Simulation summary

Formula, Space group, Functional, Result
Sr5Al6, P-6m2, r2SCAN meta-GGA, Al–Al nearest-neighbor distance 2.71 Å; NN Sr–Al separation 3.32 Å
Nb₃Y₂Ge₄, P2₁/c, r2SCAN meta-GGA, NN Nb–Ge separation 2.60 Å; NN Y–Ge separation 2.87 Å
MnBi₂Ba₃O₉, P-3m1, r²SCAN+U, NN Mn–O separation 1.99 Å; NN Bi–O separation 2.15 Å; NN Ba–O separation 2.94 Å
CuNi₉Cr₂, P4/mmm, r2SCAN meta-GGA, NN Ni–Cu separation 2.48 Å; Ni–Ni nearest-neighbor distance 2.48 Å; NN Cr–Ni separation 2.49 Å